Crystal; Symmetry; Case; Theory; Remark; Result
Hf₀.₅Zr₀.₅O₂ (Pca2₁); -; biaxially strained (0%) (111) film, single Hf₁₆Zr₁₆O₆₄ SQS, coherent polarization reversal through the tetragonal structure; r2SCAN+rVV10; -; "average anion displacement during polarization switching, measured against the cations 0.575 angstrom; effective charge of an anion over its travel -1.96 e"
diamond cubic Si; Fd-3m; C on Si's site next to a vacancy of Si, charge +1, spin 1/2, about C3v symmetry, nucleus: Si with 1 C at 1.91 Å and 3 Si at 2.38 to 2.41 Å, 1.91 Å from the atom with the most spin, mean of 3 alike; hybrid DFT (HSE06); sensitive to the k-mesh; "integrated spin magnetization in the atom's Voronoi volume 0.002 electrons; net s-electron spin within the atom's projector augmented-wave sphere -0.004 electrons; p-orbital spin population in the atom's PAW sphere -0.012 electrons; d-orbital spin population in the atom's PAW sphere 0.010 electrons"